We ran PET-OMAD-S (machine-learned potential) on a neutral N-on-C antisite in Ti3NbC2N2 (Cmmm) (32-atom cell, from the pure elements) and found that its ΔEf is -1.70 eV.
When Ba2IrCuO6 (I4/m) is calculated with N12, the spin polarization around the Fermi energy is 35.08 %.
We ran DFT-LDA on the (100) facet of BaRuP (P4/nmm) (8.1 Å film) (remark: doubtful: it includes the strain energy of another functional's geometry) and found that its surface energy per unit area is 1.07 J/m^2.
When Zr2TaSe6 (P-1) is calculated with rVV10, the average DOS within approximately ±0.4 eV of the Fermi level is 0.363 states/eV per atom.
We ran HSE06 hybrid DFT on the (110) surface of In2PBi (I-42d) (8.9 Å film) (remark: doubtful: it includes the strain energy of another functional's geometry) and found that its surface energy per unit area is 0.41 J/m^2.
We ran r2SCAN meta-GGA on the (101) facet of Zr4ZnSb (P4/mcc) (4.3 Å film) and found that its workfunction is 3.81 eV.
We ran r2SCAN meta-GGA on HfTiNi2Si2 (Pmn21) and found that its cell parameter a is 3.712 Å, its unit cell dimension b is 6.265 Å and its unit cell dimension c is 7.074 Å.
We ran r2SCAN meta-GGA on the (11-20) facet of MgZnS2 (P3m1) (9.7 Å film) and found that its IP is 6.46 eV.
We ran DFT-LDA on ScAlSe2Te (Imm2) and found that its mixing energy relative to Sc2Se2Te and Al2Se2Te in the Immm structure is 32.58 meV per atom.
We ran DFT (PBEsol) on the (110) facet of SrSbS2I (P21/m) (4.2 Å film) and found that its IP is 5.73 eV.
We ran HSE12s on Ir2CoNiRh2Al8 (Imm2) and found that its calculated band gap is 0.00 eV.
We ran DFT (PBEsol) on HfTiGe4 (C2/m) and found that its calculated band gap is 0.00 eV.
We ran DFT (PBEsol) on the (110) surface of Tl2RuCl2Br4 (C2/m) (22.6 Å film) and found that its surface energy per unit area is 0.06 J/m^2.
When Fe_Ru in VRu2Ga (Fm-3m) (1 in 16) is calculated with TM (remark: doubtful: it includes the strain energy of another functional's geometry), the energy of substitution is 0.57 eV.
We ran r2SCAN+SOC on Sr2Au4Ge3As (P-4m2) and found that its average DOS within approximately ±0.4 eV of the Fermi level is 0.358 states/eV per atom.
We ran PET-MAD-S 1.6 (machine-learned potential) on AuCu3In (Imma) and found that its enthalpy of formation is -0.02 eV per atom.
When a (101) film of BaCaAsF (about 8 Å thick (on the ordered crystal's own axes), with Pb for the outermost Ca) is calculated with HSE06 hybrid DFT, the calculated band gap is 1.45 eV.
We ran r2SCAN meta-GGA on As_S (site 1 of 2) in AuAgS4 (P2/c) (1 in 16) and found that its energy of substitution is 0.58 eV.
We ran DFT (PBEsol) on B substituting for N in MnN (I4/mmm) (1 in 16) and found that its cell parameter a is 2.901 Å, its unit cell dimension c is 4.038 Å, its average distance from the dopant site to its 6 nearest neighbors is 2.028 Å and its ΔV_atom/V_atom is -0.153 %.
We ran HSE06 hybrid DFT on Ge_Pd^× (10-fold site) in Ca2Pd6Ge3 (P31m) (33-atom cell, from the pure elements) (remark: doubtful: it includes the strain energy of another functional's geometry) and found that its ΔEf is 0.46 eV.
When V_Sn^× in Rh2PtSn (P4/mmm) (32-atom cell, from the pure elements) is calculated with rev-vdW-DF2 (remark: doubtful: it includes the strain energy of another functional's geometry), the ΔEf is 2.51 eV.
When CaAuInGa (C2/m) is calculated with r2SCAN meta-GGA, the cell parameter a is 10.54 Å, the unit cell dimension b is 4.525 Å, the unit cell dimension c is 7.247 Å, the mass density is 8.111 g/cm³, the avg. NN distance rNN is 2.815 Å and the conventional unit-cell parameter β is 92.38 degrees.
We ran r2SCAN-L on Ti3MoGa2 (P4/mmm) and found that its average DOS within approximately ±0.2 eV of the Fermi level is 0.574 states/eV per atom.
We ran DFT (PBEsol) on Mn_Cu in Ir4Cu3O12 (Im-3) (1 in 6) (remark: doubtful) and found that its energy of substitution is -2.25 eV.
We ran MACE-MPA-0 (machine-learned potential) on La4Cu8Ge2Sb5P (I-42m) and found that its maximum zone-centre phonon frequency ω_max of the modelled cell is 237.2 cm-1 and its mixing energy relative to La2Cu4GeSb3 and La2Cu4GeP3 in the P-4m2 structure is -5.165 meV per atom.
When the (010) facet of V3Al (Cmmm) (4.2 Å film) is calculated with WC, the workfunction is 4.70 eV.
When the (100) surface of BaCuSeF (P4/nmm) (6.2 Å film) is calculated with HSE06 hybrid DFT, the CBM depth below vacuum is 1.82 eV.
When BeCu2GeTe4 (I-4) is calculated with r2SCAN+SOC, the calculated energy gap between occupied and unoccupied states is 0.034 eV.
When Pb_Zr (14-fold site) in Zr3AlN (Cmcm) (5.56% Pb) is calculated with HSE06 hybrid DFT, the average DOS within approximately ±0.4 eV of the Fermi level is 0.435 states/eV per atom.
We ran r2SCAN+rVV10 on Lu3TeSe2H3 (R32) (remark: doubtful: it includes the strain energy of another functional's geometry) and found that its mixing energy relative to LuTeH and LuSeH in the P-6m2 structure is 26.61 meV per atom.
We ran r2SCAN meta-GGA on S substituting for O in NiO (R-3m) (1 in 14) and found that its cell spin magnetic moment is 0.000 μ_B and its largest on-site spin moment is 1.561 μ_B.
When the (10-10) surface of MgZn2F6 (P-31m) (4.4 Å film) is calculated with HSE06 hybrid DFT, the calculated band gap is 6.49 eV.